formula  system  functional  remark  result
gaseous GeCl3(O2CH)  name: trichloro(formato)germane  binary-encounter-Bethe (BEB) theory on Hartree-Fock orbitals with an ωB97M-V threshold  not checked against measurements  peak total electron-impact ionisation cross-section 15.5 Å²; peak position of the electron-impact ionization cross section 80 eV
gaseous ZnCl(OSiH3)  name: chloro(siloxo)zinc  binary-encounter-Bethe (BEB) theory on Hartree-Fock orbitals with an ωB97M-V threshold  not checked against measurements  peak total electron-impact ionisation cross-section 11.0 Å²; peak position of the electron-impact ionization cross section 77 eV
gaseous P(O)H2  name: dihydridooxophosphorus  binary-encounter-Bethe (BEB) theory on Hartree-Fock orbitals with an ωB97M-V threshold  not checked against measurements  peak total electron-impact ionisation cross-section 5.15 Å²; peak position of the electron-impact ionization cross section 78 eV
gaseous GaBr3(SMe2)  name: tribromo(dimethyl sulfide)gallium  binary-encounter-Bethe (BEB) theory on Hartree-Fock orbitals with an ωB97M-V threshold  not checked against measurements  peak total electron-impact ionisation cross-section 22.9 Å²; peak position of the electron-impact ionization cross section 67 eV
gaseous GaI  name: gallium monoiodide  binary-encounter-Bethe (BEB) theory on Hartree-Fock orbitals with an ωB97M-V threshold  not checked against measurements  peak total electron-impact ionisation cross-section 9.06 Å²; peak position of the electron-impact ionization cross section 53 eV
gaseous Zn(OEt)  name: ethoxozinc  binary-encounter-Bethe (BEB) theory on Hartree-Fock orbitals with an ωB97M-V threshold  not checked against measurements  peak total electron-impact ionisation cross-section 9.80 Å²; peak position of the electron-impact ionization cross section 82 eV
gaseous TaOCl3  name: trichlorooxotantalum  binary-encounter-Bethe (BEB) theory on Hartree-Fock orbitals with an ωB97M-V threshold  not checked against measurements; Hartree-Fock's electronic state may differ from DFT's  peak total electron-impact ionisation cross-section 13.5 Å²; peak position of the electron-impact ionization cross section 78 eV
gaseous SiH3(iPr-amd)  name: (N,N'-diisopropylacetamidinato)silane  binary-encounter-Bethe (BEB) theory on Hartree-Fock orbitals with an ωB97M-V threshold  not checked against measurements  peak total electron-impact ionisation cross-section 28.0 Å²; peak position of the electron-impact ionization cross section 76 eV
gaseous Hf(NMe2)(OEt)  name: (dimethylamido)(ethoxo)hafnium  binary-encounter-Bethe (BEB) theory on Hartree-Fock orbitals with an ωB97M-V threshold  not checked against measurements; Hartree-Fock's electronic state may differ from DFT's  peak total electron-impact ionisation cross-section 19.8 Å²; peak position of the electron-impact ionization cross section 71 eV
gaseous Cu(OMe)2  name: dimethoxocopper  binary-encounter-Bethe (BEB) theory on Hartree-Fock orbitals with an ωB97M-V threshold  not checked against measurements; its ionization threshold is unsure; Hartree-Fock's electronic state may differ from DFT's  peak total electron-impact ionisation cross-section 11.5 Å²; peak position of the electron-impact ionization cross section 90 eV
gaseous HfOBr2  name: dibromooxohafnium  binary-encounter-Bethe (BEB) theory on Hartree-Fock orbitals with an ωB97M-V threshold  not checked against measurements; Hartree-Fock's electronic state may differ from DFT's  peak total electron-impact ionisation cross-section 12.6 Å²; peak position of the electron-impact ionization cross section 70 eV
gaseous MoCp2Br  name: bromobis(cyclopentadienyl)molybdenum  binary-encounter-Bethe (BEB) theory on Hartree-Fock orbitals with an ωB97M-V threshold  not checked against measurements; its ionization threshold is unsure; Hartree-Fock's electronic state may differ from DFT's  peak total electron-impact ionisation cross-section 31.1 Å²; peak position of the electron-impact ionization cross section 70 eV
gaseous InCl(NMe2)2  name: chlorobis(dimethylamido)indium  binary-encounter-Bethe (BEB) theory on Hartree-Fock orbitals with an ωB97M-V threshold  not checked against measurements  peak total electron-impact ionisation cross-section 22.1 Å²; peak position of the electron-impact ionization cross section 77 eV
gaseous pyridine  -  binary-encounter-Bethe (BEB) theory on Hartree-Fock orbitals with an ωB97M-V threshold  -  peak total electron-impact ionisation cross-section 11.7 Å²
gaseous Ga(OMe)2  name: dimethoxogallium  binary-encounter-Bethe (BEB) theory on Hartree-Fock orbitals with an ωB97M-V threshold  not checked against measurements  peak total electron-impact ionisation cross-section 11.4 Å²; peak position of the electron-impact ionization cross section 86 eV
gaseous PEt3  name: triethylphosphine  binary-encounter-Bethe (BEB) theory on Hartree-Fock orbitals with an ωB97M-V threshold  not checked against measurements  peak total electron-impact ionisation cross-section 20.2 Å²; peak position of the electron-impact ionization cross section 71 eV
gaseous MnOF2  name: difluorooxomanganese  binary-encounter-Bethe (BEB) theory on Hartree-Fock orbitals with an ωB97M-V threshold  not checked against measurements; its ionization threshold is unsure; Hartree-Fock's electronic state may differ from DFT's  peak total electron-impact ionisation cross-section 5.69 Å²; peak position of the electron-impact ionization cross section 124 eV
gaseous HfBr  name: hafnium monobromide  binary-encounter-Bethe (BEB) theory on Hartree-Fock orbitals with an ωB97M-V threshold  not checked against measurements; its ionization threshold is unsure; Hartree-Fock's electronic state may differ from DFT's  peak total electron-impact ionisation cross-section 9.92 Å²; peak position of the electron-impact ionization cross section 52 eV
gaseous Ni(CO)2(PMe3)  name: dicarbonyl(trimethylphosphine)nickel  binary-encounter-Bethe (BEB) theory on Hartree-Fock orbitals with an ωB97M-V threshold  not checked against measurements; its ionization threshold is unsure; Hartree-Fock's electronic state may differ from DFT's  peak total electron-impact ionisation cross-section 19.5 Å²; peak position of the electron-impact ionization cross section 90 eV
gaseous SrCl  name: strontium monochloride  binary-encounter-Bethe (BEB) theory on Hartree-Fock orbitals with an ωB97M-V threshold  not checked against measurements  peak total electron-impact ionisation cross-section 9.07 Å²; peak position of the electron-impact ionization cross section 42 eV
gaseous Si(NHSiMe3)  name: (trimethylsilylamido)silicon  binary-encounter-Bethe (BEB) theory on Hartree-Fock orbitals with an ωB97M-V threshold  not checked against measurements  peak total electron-impact ionisation cross-section 17.8 Å²; peak position of the electron-impact ionization cross section 66 eV
gaseous Zn(NCO)2  name: bis(isocyanato)zinc  binary-encounter-Bethe (BEB) theory on Hartree-Fock orbitals with an ωB97M-V threshold  not checked against measurements  peak total electron-impact ionisation cross-section 10.5 Å²; peak position of the electron-impact ionization cross section 98 eV
gaseous In(iPr)2  name: diisopropylindium  binary-encounter-Bethe (BEB) theory on Hartree-Fock orbitals with an ωB97M-V threshold  not checked against measurements  peak total electron-impact ionisation cross-section 21.1 Å²; peak position of the electron-impact ionization cross section 72 eV
gaseous Ir(OAc)2  name: bis(acetato)iridium  binary-encounter-Bethe (BEB) theory on Hartree-Fock orbitals with an ωB97M-V threshold  not checked against measurements; Hartree-Fock's electronic state may differ from DFT's  peak total electron-impact ionisation cross-section 18.8 Å²; peak position of the electron-impact ionization cross section 89 eV
gaseous SnH2Br  name: bromodihydridotin  binary-encounter-Bethe (BEB) theory on Hartree-Fock orbitals with an ωB97M-V threshold  not checked against measurements  peak total electron-impact ionisation cross-section 9.13 Å²; peak position of the electron-impact ionization cross section 56 eV
gaseous ZnF(OH)  name: fluoro(hydroxo)zinc  binary-encounter-Bethe (BEB) theory on Hartree-Fock orbitals with an ωB97M-V threshold  not checked against measurements  peak total electron-impact ionisation cross-section 5.43 Å²; peak position of the electron-impact ionization cross section 114 eV
gaseous GeMe3(NC4H8)  name: trimethyl(pyrrolidino)germane  binary-encounter-Bethe (BEB) theory on Hartree-Fock orbitals with an ωB97M-V threshold  not checked against measurements  peak total electron-impact ionisation cross-section 24.3 Å²; peak position of the electron-impact ionization cross section 73 eV
gaseous Si(SiH3)3  name: tris(silyl)silicon  binary-encounter-Bethe (BEB) theory on Hartree-Fock orbitals with an ωB97M-V threshold  not checked against measurements  peak total electron-impact ionisation cross-section 16.9 Å²; peak position of the electron-impact ionization cross section 58 eV
gaseous MoCpH(CO)2  name: dicarbonyl(cyclopentadienyl)hydridomolybdenum  binary-encounter-Bethe (BEB) theory on Hartree-Fock orbitals with an ωB97M-V threshold  not checked against measurements; Hartree-Fock's electronic state may differ from DFT's; a ground state's spin is unsure  peak total electron-impact ionisation cross-section 21.5 Å²; peak position of the electron-impact ionization cross section 78 eV
gaseous InCl2(NEt2)  name: dichloro(diethylamido)indium  binary-encounter-Bethe (BEB) theory on Hartree-Fock orbitals with an ωB97M-V threshold  not checked against measurements  peak total electron-impact ionisation cross-section 22.1 Å²; peak position of the electron-impact ionization cross section 76 eV
gaseous CuCl2  name: copper dichloride  binary-encounter-Bethe (BEB) theory on Hartree-Fock orbitals with an ωB97M-V threshold  not checked against measurements; Hartree-Fock's electronic state may differ from DFT's  peak total electron-impact ionisation cross-section 9.09 Å²; peak position of the electron-impact ionization cross section 74 eV
gaseous HONO  name: nitrous acid  binary-encounter-Bethe (BEB) theory on Hartree-Fock orbitals with an ωB97M-V threshold  -  peak total electron-impact ionisation cross-section 4.39 Å²